First-principles data

Calculations on monoclinic RuPdNi2Si2Ge2 (Pm) with PET-OMat-S (machine-learned potential) yield a bulk modulus of 152 GPa.
Calculations on MgCu2-type ThRu2 with r2SCAN yield a bulk modulus of 183 GPa.
With PET-OMat-S (machine-learned potential), we obtain for monoclinic Ti2CoNiSi2 (P2_1/m) a bulk modulus of 169 GPa.
With vdW-DF-cx, we obtain for In2PSb (P-4m2) a bulk modulus of 50 GPa.
Calculations on L12 Pt3Pb with PBE yield a bulk modulus of 173 GPa.
Calculations on orthorhombic MnFeB2 (Pmc2_1) with MACE-MPA-0 (machine-learned potential) yield a bulk modulus of 197 GPa.
With PBEsol, we obtain for delta-hafnium nitride a bulk modulus of 292 GPa. When it is measured, the bulk modulus is 306 GPa (rock salt).
Calculations on AlN (P63/mmc) (started as NiAs type) with PW91 yield a bulk modulus of 242 GPa. In the lab, AlN (P63mc) shows a bulk modulus of 201 GPa.
Calculations on cubic NaTl3 (Pm-3m) with PBEsol yield a bulk modulus of 30 GPa.
Calculations on trigonal ordered In0.5Al0.5P (P3m1) (lattice parameters set to GaAlP2 values) with PBEsol yield a bulk modulus of 121 GPa.
Calculations on trigonal Au5Ag6Al3 (P3m1) with SevenNet-0 (machine-learned potential) yield a bulk modulus of 98 GPa.
Calculations on HgCd2S2Se (P3m1) with MACE-MPA-0 (machine-learned potential) yield a bulk modulus of 46 GPa.
Calculations on tetragonal ordered Mo0.5W0.5O3 (P4/mmm) with PET-OMat-S (machine-learned potential) yield a bulk modulus of 206 GPa.
Calculations on triclinic MgH4As2O8 (P-1) with SevenNet-0 (machine-learned potential) yield a bulk modulus of 24 GPa.
With MACE-MPA-0 (machine-learned potential), we obtain for trigonal WMo2N3 (P-3m1) a bulk modulus of 435 GPa.
Calculations on Ti2HfO5 (Cm) with MACE-MPA-0 (machine-learned potential) yield a bulk modulus of 105 GPa.
Calculations on hexagonal LaAuIn (P-62m) with MACE-MPA-0 (machine-learned potential) yield a bulk modulus of 65 GPa.
Calculations on orthorhombic InBPAs (Pmm2) with PET-MAD-S 1.6 (machine-learned potential) yield a bulk modulus of 90 GPa.
With PET-MAD-S 1.6 (machine-learned potential), we obtain for monoclinic Ag2In2SeS3 (C2) a bulk modulus of 50 GPa.
Calculations on tetragonal Ba2MnFeO6 (P4/mmm) with MACE-MPA-0 (machine-learned potential) yield a bulk modulus of 117 GPa.
Calculations on monoclinic HfCoNiSi2 (C2) with SevenNet-0 (machine-learned potential) yield a bulk modulus of 175 GPa.
Calculations on monoclinic AgPd6AuSn4 (C2/m) with PET-OMAD-S (machine-learned potential) yield a bulk modulus of 137 GPa.
Calculations on rhombohedral TlGa3AlAs5 (R3m) with GFN1-xTB (tight binding) yield a bulk modulus of 50 GPa.
With PET-OMat-S (machine-learned potential), we obtain for tetragonal TaVC2 (P4/mmm) a bulk modulus of 300 GPa.